Calculations on (2,4-dimethylpentadienyl)(ethylcyclopentadienyl)ruthenium adsorbed on a full inhibitor layer of butylphosphonic acid (bound by BuPO3H2 + OH* → PC4H10O3* + H2O; 3.4 per nm²), less one molecule per cell, on amorphous SiO2 with 4.1 OH per nm² (1.45 nm² cell) with transition-state theory on HSE06-D3(BJ)//r2SCAN+rVV10 (remark: not checked against measurements; one patch of a glass that a learned potential made; the slab has a lower form; with estimated vibrations) yield an Arrhenius activation energy of molecular desorption at 250 °C of 0.88 eV, a decadic logarithm of the molecular desorption rate constant in s⁻¹ at 150 °C of 8.4, a decadic logarithm of the molecular desorption rate constant in s⁻¹ at 250 °C of 10.4 and a decadic logarithm of the molecular desorption rate constant in s⁻¹ at 350 °C of 11.8.